DFT results

[PBEsol] Ba2ZrSnO6 (P4/mmm), neutral Ba vacancy, 30-atom cell (remark: doubtful): net spin moment of the cell = 0.424 μB, largest spin moment on one atom = 0.044 μB
[HSE06] gamma2-Mn5Al8 (R3m), Mo substituting for Mn (next to 7 Al and 5 Mn), 1 in 10: density of states within about 0.4 eV of the Fermi level = 0.360 states/eV per atom, spin polarisation near the Fermi level = -21.86 %, net spin moment of the cell = 33.16 μB, largest spin moment on one atom = 4.128 μB
[LDA] Mn4TiV5(101) slab (P4/mmm), film thickness 11.2 Å (remark: doubtful: it includes the strain energy of another functional's geometry): surface energy = 3.71 J/m2
[PBEsol] AlCu2Ta(110) slab (P4mm), film thickness 9.9 Å: density of states within about 0.2 eV of the Fermi level = 0.525 states/eV per atom